First-principles data

With HSE, we obtain for the LaPtAlSi$_{2}$ (100) surface (#107) (8.7 Å thin film) an electron work function of 4.08 eV.
Calculations on WMo$_{2}$S$_{3}$Te$_{3}$ (#8) with rVV10 yield a bulk modulus B$_{0}$ of 51 GPa.
With WC, we obtain for the zinc blende indium phosphide (110) surface (#216) (6.2 Å thin film) (remark: doubtful: it includes the strain energy of another functional's geometry) an E$_{surf}$ of 0.77 J/m2. Experimentally, it has a surface energy of 0.86 J/m² (single crystal, (110) face, indentation bend fracture).
Calculations on Pb$_{Ag}$ (13-fold site) in Ag$_{2}$Sn (#189) (1 of 18 replaced) with r²SCAN (remark: doubtful: the cells may differ in a second way, such as a distortion that only some of them made, so their differences needn't come from the stated change) yield an a of 8.007 Å, a lattice parameter c of 3.380 Å, an avg. dopant–NN distance (13 neighbors) of 3.333 Å and a volumetric strain based on volume per atom of 5.163 %.
With r²SCAN, we obtain for neutral V$_{Ga}$ (3-fold site) in Sr$_{6}$Ga$_{5}$N (#167) (supercell of 24 atoms) an average displacement of first-nearest-neighbor atoms away from the defect site of 0.003 Å and a max. displacement of host atoms of 0.111 Å.
Calculations on neutral Cu$_{i}$ in Sn$_{2}$Si$_{5}$CGe$_{6}$ (#1) (28-atom cell, chemical potentials of the pure elements) with vdW-DF2 (remark: doubtful: it includes the strain energy of another functional's geometry) yield a defect formation energy of 1.02 eV.
Calculations on neutral Ga$_{Mn}$ in TaMn$_{4}$Ga (#216) (24-atom cell, chemical potentials of the pure elements) with r²SCAN (remark: doubtful) yield a defect formation energy of -0.63 eV.
With HSE, we obtain for Hf$_{Zr}$ in Zr$_{4}$Ru$_{7}$Si$_{6}$ (#229) (1 of 8 replaced) (remark: doubtful: it includes the strain energy of another functional's geometry) a substitutional energy of 0.07 eV.
Calculations on SrCa$_{3}$Se$_{4}$ (#74) with HSE yield a theoretical band gap E$_{g}$ of 3.05 eV.
With GGA-PBEsol, we obtain for Mg4NiO5 (C2/m) a lowest Γ-point phonon frequency excluding acoustic modes (imaginary reported as negative) of 195.4 cm⁻¹.
Calculations on As$_{Se}$ (site 2 of 2) in NaCrSe$_{2}$ (#160) (1 of 14 replaced) with HSE (remark: doubtful: it includes the strain energy of another functional's geometry) yield a substitutional energy of 2.27 eV.
With N12, we obtain for BaSbGaS$_{4}$ (#11) a theoretical widest DOS gap near the Fermi level E$_{F}$ of 2.095 eV and a theoretical gap between the highest occupied and lowest unoccupied levels of 2.095 eV.
Calculations on CuAlSeS (#9) with HSE yield a conduction-band effective mass of 0.20 mₑ.
With GGA-PBEsol, we obtain for the (001) surface of ScPd4As2 (P42/mnm) (6.0 Å film) a density of states within about 0.2 eV of the Fermi energy of 0.676 states/eV per atom.
Calculations on neutral V$_{C}$ in HfRu$_{3}$C (#221) (40-atom cell, chemical potentials of the pure elements) with GGA-PBEsol yield a defect formation energy of 0.55 eV.
With r²SCAN, we obtain for CaCuSn (#157) a density of states within about 0.4 eV of the Fermi energy of 0.434 states/eV per atom.